Calculated properties

Al2 As6 In5 Sb1 (No. 44)
functional: SCAN
remark: doubtful: it includes the strain energy of another functional's geometry
heat of formation: -0.35 eV per atom

Al2 As3 Ga2 P1 (No. 8)
functional: PBEsol+D3(BJ)
remark: doubtful: it includes the strain energy of another functional's geometry
heat of formation: -0.33 eV per atom